DFT results

- Co guest atoms at the symmetric (10-13)[1-210] tilt boundary of hcp Ru, solute concentration per unit boundary area: 1.5 nm⁻²: RPBE (remark: the same calculation in r2SCAN missed its lab check) E_seg at the most stable site (reference: most stable site in bulk Ru, negative = bound) -0.26 eV